Calculated properties

Rh(100) surface carrying 20.9 adsorbed oxygen atoms per nm², with no termination before adsorption, 1.15 nm² cell by r2SCAN+rVV10 (remark: a rebuilt layer, which a real surface needn't reach; from a provisional projection; its electronic state is in doubt; r2SCAN+rVV10's magnetism here may be an artefact; this coverage is unstable against its neighbours, or a lower structure was missed) -> initial-state average ICOHP of the back bonds to Rh left unbroken, for surface Rh that gains 1 added O neighbours -1.18 eV, ⟨ICOHP⟩ of intact Rh–Rh backbonds, after modification, surface Rh with 1 added O -1.22 eV